Simulation summary

With r2SCAN (Freysoldt), we obtain for the defect cluster of two Sc impurities and one adjacent vacancy (CN = 4 vacant site) in HfO$_{2}$ with Δμ(O) = −2 eV a depth of the first electron of 1.45 eV and a correlation energy U of 0.571 eV.